[HSE06] gallium nitride (GaN), substitutional Pd impurity at the Ga site, charge 0, spin 3/2, about C3v symmetry, nucleus: Ga with 4 N at 1.94 to 1.95 Å, 3.21 Å from the atom with the most spin, mean of 3 alike (remark: the isotropic part lacks core polarization): smallest-magnitude principal value of the ⁶⁹Ga hyperfine tensor = -6.86 MHz, gallium-69 hyperfine parameter along the principal axis of second-strongest coupling = -8.54 MHz, ⁶⁹Ga principal hyperfine coupling constant (largest in magnitude) = -9.54 MHz